Simulation summary

We ran mBEEF on ordered Sc0.25Ga0.25Al0.5N (Pmm2) (-1% (001) biaxial strain) and found that its volume per atom is 11.5 Å³ per atom. When ordered Mg0.5Zn0.5S0.75Se0.25 (Pm) (-1.6% uniaxial deformation along [010]) is calculated with DFT (PBEsol), the elastic strain energy is 1.183 meV per atom and the uniaxial stress (tension positive) is -1.101 GPa. We ran HSE06 hybrid DFT on Sc2AgSn (Fm-3m) and found that its enthalpy of formation is -0.50 eV atom⁻¹. We ran MACE-MPA-0+D3(BJ) (machine-learned potential) on BaAgBiSe3 (P21/m) and found that its G_VRH is 18.67 GPa, its Young's modulus (Voigt–Reuss–Hill average) is 48.34 GPa, its Voigt-Reuss-Hill Poisson ratio ν_VRH is 0.295, its longitudinal wave speed c_L in a polycrystal is 3.084 km s⁻¹, its polycrystalline shear wave velocity is 1.663 km s⁻¹ and its Θ_D (elastic) is 181.3 K. We ran DFT (PBEsol) on TaPd (Pmma) and found that its frequency of the lowest Γ-point optical mode (negative values denote imaginary frequencies) is 42.70 cm^-1. We ran r2SCAN+D3(BJ)-ATM on K2TlInCl8 (I-4) (under an applied pressure of 2 GPa) and found that its average electronic part of the relative permittivity is 2.954, its n_∞ (orientational average) is 1.719 and its n_e − n_o is -0.012. When Mg2NbPb (C2/m) is calculated with HSE06 hybrid DFT, the volume per atom is 20.2 Å³ per atom. When ordered PtNiGe0.5Si0.5 (P4mm) is calculated with LAK, the D(E) averaged from about 0.2 eV below to about 0.2 eV above E_F is 0.134 states/eV per atom. When ZnIn3AsS4 (P1) is calculated with PET-OMAD-S (machine-learned potential), the G_VRH is 18.05 GPa, the Young's modulus (Voigt–Reuss–Hill average) is 44.69 GPa, the Voigt-Reuss-Hill Poisson ratio ν_VRH is 0.238, the longitudinal wave speed c_L in a polycrystal is 3.409 km s⁻¹, the polycrystalline shear wave velocity is 1.998 km s⁻¹ and the Θ_D (elastic) is 225.5 K. When ZrCu3NiGa (R3m) is calculated with r2SCAN+rVV10, the enthalpy of formation is -0.27 eV atom⁻¹. When Zr3Nb3N4 (R32) is calculated with SG4, the volume per atom is 13.0 Å³ per atom. We ran r2SCAN meta-GGA on Ti2Si (I4/mcm) and found that its D(E) averaged from about 0.2 eV below to about 0.2 eV above E_F is 0.444 states/eV per atom, its polarization-averaged intraband plasma energy is 3.131 eV, its free-carrier plasma energy in the ab plane is 2.579 eV, its c-axis Drude plasma frequency is 4.014 eV, its mean ρ_0 × λ over crystal directions is 19.80 10⁻¹⁶ Ω m² and its product of resistivity and electron mean free path in the ab plane is 28.20 10⁻¹⁶ Ω m². When rutile SnO2 (-0.75% (100) biaxial strain) is calculated with r2SCAN meta-GGA, the frequency of the lowest Γ-point optical mode (negative values denote imaginary frequencies) is 115.9 cm^-1. We ran SG4 on Ti2VZn (Cmmm) and found that its D(E) averaged from about 0.4 eV below to about 0.4 eV above E_F is 1.390 states/eV per atom. When NbWSeTe3 (P3m1) is calculated with MS2, the D(E) averaged from about 0.2 eV below to about 0.2 eV above E_F is 0.566 states/eV per atom. When Na4AuIBrCl (P2/m) is calculated with SevenNet-l3i5 (machine-learned potential), the volume per atom is 28.3 Å³ per atom.